Q: What does HSE06 give for a defect pair of a boron substitutional on gallium and a zinc substitutional on gallium in GaN (gallium(III) nitride) (charge 0, spin 1/2, about C1 symmetry, nucleus: Zn with 4 N at 2.01 to 2.14 Å, part of the defect, 3.83 Å from the atom with the most spin) (remark: the isotropic part lacks core polarization)?
A: The isotropic ⁶⁷Zn hyperfine coupling a is -0.34 MHz and the axial ⁶⁷Zn hyperfine coupling b (A∥ = a + 2b) is 0.08 MHz.